{"compound": "monoclinic Rh₃Ni₂CuAl₆", "space_group": "C2/m", "method": "HSE", "electronic density of states near the Fermi level (within about 0.4 eV) [states/eV per atom]": 0.332}
{"compound": "tetragonal Pt₆ZnSb", "space_group": "P4/mmm", "system": "neutral platinum vacancy (V_Pt) (next to 8 Pt and 4 Zn), cell size N_atoms = 32", "method": "r²SCAN", "electronic density of states near the Fermi level (within about 0.4 eV) [states/eV per atom]": 0.497}
{"compound": "monoclinic Fe₃PtNi₈", "space_group": "P2/m", "method": "r²SCAN", "electronic density of states near the Fermi level (within about 0.4 eV) [states/eV per atom]": 0.613, "spin polarization near the Fermi level [%]": -55.67, "largest single-site spin moment (m_max) [μ_B]": 3.271}
{"compound": "triclinic MgAu₈Ga₂", "space_group": "P1̄", "method": "LDA", "electronic density of states near the Fermi level (within about 0.4 eV) [states/eV per atom]": 0.263}
{"compound": "hexagonal Nb₄B₂SnS", "space_group": "P6̄m2", "system": "neutral sulfur vacancy (V_S), cell size N_atoms = 32", "method": "BEEF-vdW", "electronic density of states near the Fermi level (within about 0.4 eV) [states/eV per atom]": 0.470}
{"compound": "tetragonal TiVC", "space_group": "I4̄m2", "system": "neutral carbon vacancy (Vac_C) (next to 2 Ti and 4 V), cell size N_atoms = 30", "method": "GGA-PBEsol", "remark": "doubtful: the average over energy may be far from the value at the Fermi level itself, and can even change the other way", "electronic density of states near the Fermi level (within about 0.4 eV) [states/eV per atom]": 0.699}
{"compound": "Ir3Ge", "space_group": "I4/mcm", "system": "Ru substituting for Ir (12-fold site), 16.7% Ru", "method": "LDA", "electronic density of states near the Fermi level (within about 0.4 eV) [states/eV per atom]": 0.886}
{"compound": "Y3SeS2", "space_group": "P-3m1", "system": "neutral Y vacancy (next to 6 S), 24-atom cell", "method": "HSE12", "electronic density of states near the Fermi level (within about 0.4 eV) [states/eV per atom]": 0.330}
{"compound": "monoclinic Pt₂Cu₃", "space_group": "Pm", "system": "neutral copper vacancy (V_Cu) (site 5 of 6), cell size N_atoms = 30", "method": "r²SCAN", "electronic density of states near the Fermi level (within about 0.4 eV) [states/eV per atom]": 0.556}
{"compound": "La3Rh9P2", "space_group": "P-3m1", "system": "neutral La vacancy (site 2 of 2), 28-atom cell", "method": "GGA-PBEsol", "electronic density of states near the Fermi level (within about 0.4 eV) [states/eV per atom]": 0.785}
{"compound": "orthorhombic Y₂Rh₃Sn₅", "space_group": "Cmc2₁", "system": "cadmium substitutional on tin (Cd_Sn) (site 2 of 5), 10% Cd substitution", "method": "rev-vdW-DF2", "electronic density of states near the Fermi level (within about 0.4 eV) [states/eV per atom]": 0.514}
{"compound": "rhombohedral ZrCo₃B₂", "space_group": "R3̄m", "system": "tantalum substitutional on zirconium (Ta_Zr) (site 1 of 2), sublattice concentration 1/6", "method": "HSE", "electronic density of states near the Fermi level (within about 0.4 eV) [states/eV per atom]": 0.282}